r2SCAN meta-GGA run on amorphous Si73P16B11 oxide (remark: a learned potential made the glass) finished: dielectric constant κ (static) = 3.97
r2SCAN meta-GGA run on glassy Al-Si-O (cation ratio Al:Si = 50:50) (remark: a learned potential made the glass) finished: dielectric constant κ (static) = 5.72
r2SCAN meta-GGA run on amorphous Si81B19 oxynitride with 73% N (remark: a learned potential made the glass) finished: dielectric constant κ (static) = 6.90
r2SCAN meta-GGA run on amorphous In85Ge15 oxide (remark: a learned potential made the glass) finished: dielectric constant κ (static) = 15.1
r2SCAN meta-GGA run on glassy Hf₃₂.₁Al₃.₉Mg₃.₁O₃₆.₅N₂₄.₄ (remark: a learned potential made the glass) finished: dielectric constant κ (static) = 21.1
r2SCAN meta-GGA run on glassy Al-Si-P-Ti-O (cation ratio Al:Si:P:Ti = 40:25:20:15) (remark: a learned potential made the glass) finished: dielectric constant κ (static) = 5.89
r2SCAN meta-GGA run on glassy Al-Ca-O (cation ratio Al:Ca = 53:47) (remark: a learned potential made the glass) finished: dielectric constant κ (static) = 9.80
r2SCAN meta-GGA run on amorphous Si43Al37Ca20 oxynitride with 37% N (remark: a learned potential made the glass) finished: dielectric constant κ (static) = 8.95
r2SCAN meta-GGA run on glassy Ga-Sn-Zn-O (cation ratio Ga:Sn:Zn = 45:35:20) (remark: a learned potential made the glass) finished: dielectric constant κ (static) = 14.2
r2SCAN meta-GGA run on glassy Zr-Zn-Hf-Ta-O (cation ratio Zr:Zn:Hf:Ta = 46:30:14:10) (remark: a learned potential made the glass) finished: dielectric constant κ (static) = 21.6
r2SCAN meta-GGA run on amorphous Hf54Zr46 oxynitride with 33% N (remark: a learned potential made the glass) finished: dielectric constant κ (static) = 25.1
r2SCAN meta-GGA run on glassy In-Ga-Mg-Zn-O (cation ratio In:Ga:Mg:Zn = 66:19:8:7) (remark: a learned potential made the glass) finished: dielectric constant κ (static) = 15.5
r2SCAN meta-GGA run on glassy Si₄₀.₇O₁₄.₈N₄₄.₄ (remark: a learned potential made the glass) finished: dielectric constant κ (static) = 7.36
r2SCAN meta-GGA run on amorphous In50Zn32Sn11Ge7 oxide (remark: a learned potential made the glass) finished: dielectric constant κ (static) = 13.7
r2SCAN meta-GGA run on glassy Si-Ba-La-O (cation ratio Si:Ba:La = 62:28:10) (remark: a learned potential made the glass) finished: dielectric constant κ (static) = 9.49
r2SCAN meta-GGA run on glassy Al-La-Hf-O (cation ratio Al:La:Hf = 37:37:26) (remark: a learned potential made the glass) finished: dielectric constant κ (static) = 17.6
r2SCAN meta-GGA run on glassy germanium-arsenic-selenium (44 at.% Ge, 25 at.% As and 31 at.% Se) (remark: a learned potential made the glass) finished: dielectric constant κ (static) = 20.9
r2SCAN meta-GGA run on glassy Zr-Al-Hf-O (cation ratio Zr:Al:Hf = 36:34:30) (remark: a learned potential made the glass) finished: dielectric constant κ (static) = 18.2
r2SCAN meta-GGA run on glassy Zr₂₀.₈Al₉.₅Si₇.₆O₄₄.₈N₁₇.₄ (remark: a learned potential made the glass) finished: dielectric constant κ (static) = 17.4
r2SCAN meta-GGA run on glassy Hf-Al-Si-Zr-O (cation ratio Hf:Al:Si:Zr = 35:31:26:8) (remark: a learned potential made the glass) finished: dielectric constant κ (static) = 10.4
r2SCAN meta-GGA run on glassy Lu-doped ZrO₂ (7 cation % Lu) (remark: a learned potential made the glass) finished: dielectric constant κ (static) = 25.6
r2SCAN meta-GGA run on glassy Ga-Al-Si-Sn-O (cation ratio Ga:Al:Si:Sn = 35:27:20:18) (remark: a learned potential made the glass) finished: dielectric constant κ (static) = 10.0
r2SCAN meta-GGA run on glassy Si-Ca-Ge-Zn-O (cation ratio Si:Ca:Ge:Zn = 54:25:14:7) (remark: a learned potential made the glass) finished: dielectric constant κ (static) = 7.65
r2SCAN meta-GGA run on glassy Si₂₃.₆Al₁₃.₄B₃.₇O₃₂.₇N₂₆.₇ (remark: a learned potential made the glass) finished: dielectric constant κ (static) = 7.87
r2SCAN meta-GGA run on glassy Hf-Al-Zr-O (cation ratio Hf:Al:Zr = 58:36:6) (remark: a learned potential made the glass) finished: dielectric constant κ (static) = 16.0
r2SCAN meta-GGA run on glassy antimony-selenium (45 at.% Sb and 55 at.% Se) (remark: a learned potential made the glass) finished: dielectric constant κ (static) = 25.5
r2SCAN meta-GGA run on amorphous Si23S77 (remark: a learned potential made the glass) finished: dielectric constant κ (static) = 4.35
r2SCAN meta-GGA run on glassy In-Si-Zn-O (cation ratio In:Si:Zn = 63:27:10) (remark: a learned potential made the glass) finished: dielectric constant κ (static) = 11.7
r2SCAN meta-GGA run on glassy tin-selenium-sulfur (8 at.% Sn, 51 at.% Se and 41 at.% S) (remark: a learned potential made the glass) finished: dielectric constant κ (static) = 7.89
r2SCAN meta-GGA run on glassy Hf-Al-Si-O (cation ratio Hf:Al:Si = 43:31:26) (remark: a learned potential made the glass) finished: dielectric constant κ (static) = 10.4
r2SCAN meta-GGA run on glassy Si-doped Nb₂O₅ (22 cation % Si) (remark: a learned potential made the glass) finished: dielectric constant κ (static) = 16.7
r2SCAN meta-GGA run on amorphous La45Si35Al20 oxynitride with 32% N (remark: a learned potential made the glass) finished: dielectric constant κ (static) = 16.3